[B2GP-PLYP-D3(BJ)//ωB97X-D3(BJ)] gas-phase dissociative ionization e⁻ + Zr(NH2)(NMe2) → Zr(NMe2) + NH2⁺ + 2 e⁻ (remark: not checked against measurements; a ground state's spin is unsure): thermochemical threshold energy at 0 K = 15.33 eV
[transition-state theory on r2SCAN-D4//PBE0-D3(BJ)] gas-phase reaction Zr(NEtMe)4 + HF → ZrF(NEtMe)3 + HNEtMe (remark: not checked against measurements; the reactants first form a complex; the barrier from the reactants' complex may be much higher; at the collision or kT/h limit): log10 of the rate per molecule in s⁻¹ under 100 Pa of the co-reactant (200 °C) = 6.9, log10 of the rate per molecule in s⁻¹ under 100 Pa of the co-reactant (300 °C) = 6.9
[detailed balance with unit sticking on rev-vdW-DF2] adsorbed Al(N(CH3)2)2Br on the Al–Sc-terminated (111) surface of Al3Sc (remark: this method missed its lab check on binding energies): log10 of the desorption rate constant in s⁻¹ (200 °C) = -2.5, log10 of the desorption rate constant in s⁻¹ (300 °C) = 1.3, log10 of the desorption rate constant in s⁻¹ (400 °C) = 4.0
[r²SCAN] Si (space group Fd-3m), cleavage on the (210) plane, cut between atomic planes 0.61 Å apart (remark: on a k-mesh that may miss the band edges): calculated band gap (at a rigid opening of 1.4 Å) = 0.00 eV, calculated band gap (at a rigid opening of 1.9 Å) = 0.00 eV, calculated band gap (at a rigid opening of 2.6 Å) = 0.25 eV, calculated band gap (at a rigid opening of 3.6 Å) = 0.00 eV
[ωB97X-D3(BJ)] gaseous Te(OH), name: hydroxotellurium: harmonic wavenumber (mode 1 of 3 in ascending order) = 658 cm-1, harmonic wavenumber (mode 2 of 3 in ascending order) = 1010 cm-1, harmonic wavenumber (mode 3 of 3 in ascending order) = 3865 cm-1
[HSE06 (relaxed in HSE06)] O interstitial in an amorphous In-Ga mixed oxide (In:Ga = 1:1 by moles of metal), at a site where it rests at charge 0 as a peroxide ion, with O bonded to Ga at 1.93 Å, Ga at 1.94 Å, and O bonded to Ga at 1.98 Å, In at 2.15 Å, Fermi level at the conduction band minimum, against ½O2 (remark: a learned potential made the glass; not checked against measurements, and a related check on crystals missed; one site in one model): formation energy (charge 0) = 1.23 eV
[DD-PBE0 on HSE06 geometries] sinoite (Si2N2O), Zn-on-Si substitution, spin-3/2 center with charge +1 and roughly C1 symmetry (remark: not fully relaxed): net spin on all the N atoms = 2.76 electrons, net spin on all the O atoms = 0.19 electrons, net spin on all the Si atoms = 0.01 electrons, net spin on all the Zn atoms = 0.04 electrons
[B2GP-PLYP-D3(BJ)//ωB97X-D3(BJ)] the gas-phase dissociation Cu(hfac) → Cu + hfac, hfac: hexafluoroacetylacetonato (remark: not checked against measurements): bond dissociation energy at 0 K = 3.94 eV
[r2SCAN with HSE06 band edges] HfZrO4 (space group Cmmm, #65), As at an interstitial site, under the most favourable growth conditions for the dopant, Δμ_As = 0 eV relative to the elemental phase (remark: a lower state may be missing; not checked against measurements): formation energy with Fermi level at valence band top (charge -4) = 21.38 eV, formation energy with Fermi level at valence band top (charge -5) = 26.29 eV
[PBE0-D3(BJ)//ωB97X-D3(BJ)] the gas-phase dissociation GaMe3(OMe2) → GaMe2(OMe2) + CH3 (remark: not checked against measurements): bond dissociation energy at 0 K = 3.22 eV
[transition-state theory on r2SCAN+rVV10] native oxide of molybdenum, modeled as amorphous MoO3 with 4.1 OH per nm², reaction Ru(tmm)(CO)3 → Ru(tmm)(CO)2* + CO (Ru(tmm)(CO)3 = tricarbonyl(trimethylenemethane)ruthenium) at a full inhibitor layer of (dimethylamino)trimethylsilane (bound by SiMe3(NMe2) + H* → SiC3H9* + C2H7N; 2.7 per nm²), supercell area 1.46 nm², p_gas = 10 Pa (remark: not checked against measurements; one patch of a glass that a learned potential made; with estimated vibrations): Arrhenius activation energy of the reaction from the adsorbed state (250 °C) = 2.00 eV, log10 of the prefactor of the reaction from the adsorbed state in s⁻¹ (250 °C) = 13.5, log10 of the rate constant of the reaction from the adsorbed state in s⁻¹ (250 °C) = -5.8, log10 of the reverse rate constant in s⁻¹ (250 °C) = 10.7, Arrhenius activation energy of desorption of the gaseous product (250 °C) = 0.17 eV, log10 of the prefactor of desorption of the gaseous product in s⁻¹ (250 °C) = 13.9
[B2GP-PLYP-D3(BJ)//ωB97X-D3(BJ)] the gas-phase dissociative electron attachment e⁻ + WCl2Br3 → WClBr3 + Cl⁻ (remark: not checked against measurements): thermochemical threshold energy at 0 K = -0.67 eV
[B2GP-PLYP-D3(BJ)//ωB97X-D3(BJ)] gas-phase dissociative electron attachment e⁻ + Si(OMe)3(StBu) → Si(OMe)3 + StBu⁻ (remark: not checked against measurements): thermochemical threshold energy at 0 K = 2.06 eV
[r2SCAN+rVV10] bare Mo(110), reaction TaCl5 → TaCl2* + Cl* + Cl* + Cl* (in which further bonds part too), 1.12 nm² cell (remark: not checked against measurements; other bonds change too): reaction energy (from the separated reactants to the adsorbed products, with the surface annealed) = -5.53 eV
[ωB97X-D3(BJ)] gaseous SeCl4⁻, doublet, anion of: selenium tetrachloride: Hirshfeld charge on the Se atom = 0.29 e, Hirshfeld charge on each Cl atom = -0.32 e, Hirshfeld spin population on the Se atom = 0.48, Hirshfeld spin population on each Cl atom = 0.13
[HSE06] H_i defect in amorphous In-Ga-Zn oxide, cation ratio In:Ga:Zn = 1:1:2, mean over 3 sites with 1 In + 1 Ga + 1 Zn around the hydroxyl's O (remark: a learned potential made the glass; not checked against measurements): lowest single-hop barrier (charge +1, the proton moves to another O) = 0.65 eV
[r²SCAN] InGaZnO4 in a low-density amorphous state at 4.75 g/cm³, Zn atom (bonded to 4 O at 1.86 to 2.13 Å), quenched, defect-free, sample ID 5 (remark: such values missed their lab check; a learned potential made the glass): quadrupole coupling C_Q of ⁶⁷Zn = -39.7 MHz, field-gradient asymmetry η = 0.71
[r2SCAN+rVV10] P21/c-phase Hf0.5Zr0.5O2 with an uncompensated oxygen-vacancy concentration of 1.56% of oxygen sites, epitaxially strained to the (001) plane of the polar phase at +2% biaxial strain, in its own lowest-energy orientation, single Hf16Zr16O63 SQS (remark: not checked against measurements): calculated band gap (counting any defect levels) = 1.75 eV
[r2SCAN+rVV10] hydrogenated a-SiCN containing 39 atom % H (Si36N22C28H54 supercell), reaction Si-C + HBr → Si-Br + H-C of one molecule with one Si-C bond, at one 1.87 Å bond picked for a low product, with the attacked Si bonded to 1 H, 1 N and 2 C, and the leaving C to 4 Si at angles of 104°, 108° and 129° to the bond, with the molecule beside it, before it reacts (remark: the glass is a bond-switching model): Bader charge of the attacked Si = 2.83 e, Bader charge of the leaving C = -2.82 e, Bader charge of the molecule's Br = -0.17 e, Bader charge of the transferred H = 0.16 e
[LAK + Boltzmann transport] CsCl-type NiAl(110) with one surface Ni vacancy per cell, A = 93 Å² per surface cell (remark: the same calculation in r2SCAN missed its lab check on pure metals): diffuseness 1 - p of electron scattering (share of drift momentum lost, 0 if specular) = 0.403, added resistivity times thickness per surface of a thick film (averaged over current directions) = 5.61 μΩ cm nm, added resistivity times thickness per surface of a thick film (current along [001]) = 5.30 μΩ cm nm, added resistivity times thickness per surface of a thick film (current along [1-10]) = 5.91 μΩ cm nm, diffuse-scattering cross-section per defect = 16.4 Å², rise in resistivity times thickness over the clean surface's, scaled to one defect per nm² = 2.29 μΩ cm nm
[r2SCAN on r2SCAN+rVV10 geometries] H-terminated 4H-SiC(0001) (one H per surface Si), reacted H2O2 (split into OH (with H from the slab, on Si) and H2O (with no bond to the surface)), surface coverage 1.02 nm⁻² (remark: other products may be lower): shift of the vacuum level by the adsorbate (relative to the adsorbate-free surface) = -0.29 eV
[RPBE//rev-vdW-DF2] SiCl3CH2CHCH2* ⟶ SiCl2CH2CHCH2* + Cl* at the Si-terminated (011) facet of PtSi (lattice constants b < a < c): activation barrier from the adsorbed reactant = 1.15 eV, energy of the transition state relative to the gas-phase reactant = 0.41 eV
[r2SCAN+rVV10] clean InP(110), reaction AsH2C(CH3)3(g) → AsHC(CH3)3* + H* (dissociative adsorption; AsHC(CH3)3 goes to the In atom and H to the P atom) at two bonded surface atoms (bare In and bare P), 1.47 nm² cell (remark: charges from the smooth valence density): Bader charge of the reacting P atom at the transition state = -0.76 e, Bader charge of the reacting In atom at the transition state = 0.85 e, Bader charge of the reacting As atom at the transition state = 0.28 e, Bader charge of the reacting H atom at the transition state = 0.00 e
[ωB97M-V//r2SCAN+rVV10] (010) surface of fluorinated β-Ga2O3, 11.6 F atoms/nm², reaction Ga* + 3 F* + 2 HCOOH(g) → Ga vacancy + GaF(HCOO)2(g) + 2 HF(g) at a top Ga atom (originally bonded to 3 F and 2 O), surface area of 1.37 nm² per cell (remark: r2SCAN+rVV10 missed its lab check on which materials etch; the surface is metastable, as it has a lower form): overall reaction energy per atom removed = 4.34 eV